The point defect Ti_Ta in ordered Ta0.5Nb0.5N (space group Imm2) (sublattice concentration 1/9) was studied in DFT-PBEsol (remark: doubtful), where its total spin moment per cell equals 0.003 μB and its largest single-site spin moment (m_max) equals 0.000 μB.
N substituting for O (site 3 of 3) in HfO2 (space group P21212) (6.25% N) was studied in DFT-PBEsol, where its total spin moment per cell equals 1 μB and its largest single-site spin moment (m_max) equals 0.512 μB.
Within DFT-PBEsol, the point defect Ga_Be in β-quartz beryllium difluoride (sublattice concentration 1/9) is found to have a total spin moment per cell of 1 μB.
Within DFT (LDA), the neutral point defect V_N (site 8 of 16) in ordered Si2.25Ge0.75N4 (space group P1) (calculated in a cell of 28 atoms) is found to have a total spin moment per cell of 0.999 μB and a largest single-site spin moment (m_max) of 0.147 μB.
Within r2SCAN+D3(BJ), Se substituting for Cl (next to 2 Zn) in MgZnCl4 (space group P-4m2) (6.25% Se) is found to have a total spin moment per cell of 0.999 μB and a largest single-site spin moment (m_max) of 0.544 μB.
Within DFT-r2SCAN, the point defect N_O (3-fold site) in ScHO2 (space group Cmc21) (dopant: N, 25%) is found to have a total spin moment per cell of 1 μB and a largest single-site spin moment (m_max) of 0.233 μB.
The point defect Br_S (site 2 of 2) in alpha-disodium disulfide (space group P-62m) (dopant: Br, 5.56%) was studied in revPBE+D3(BJ) (remark: doubtful), where its total spin moment per cell equals 0.227 μB and its largest single-site spin moment (m_max) equals 0.042 μB.
Zinc-site boron in ScZnInO4 (space group R3m) (1 in 4) was studied in DFT-HSE06 (remark: doubtful), where its total spin moment per cell equals 0.499 μB and its largest single-site spin moment (m_max) equals 0.036 μB.
Within DFT-PBE, the neutral point defect V_Zn in ordered Mg0.5Zn0.5O (space group P-4m2) (calculated in a cell of 32 atoms) is found to have a total spin moment per cell of 2 μB and a largest single-site spin moment (m_max) of 0.343 μB.
The point defect C_N (site 2 of 8) in ordered Ga0.125Al0.875N (space group Pm) (dopant: C, 6.25%) was studied in DFT-PBEsol (remark: doubtful), where its total spin moment per cell equals 0.999 μB.
Within DFT (LDA), a neutral Al-on-As antisite (site 4 of 4) in In2Al5As7 (space group I-4m2) (28-atom cell) (remark: doubtful) is found to have a total spin moment per cell of 0.331 μB and a largest single-site spin moment (m_max) of 0.138 μB.
Within DFT-PBE, N substituting for O (next to 1 Sb) in Cs2BiSbO4 (space group C2) (25% N) is found to have a total spin moment per cell of 1 μB and a largest single-site spin moment (m_max) of 0.317 μB.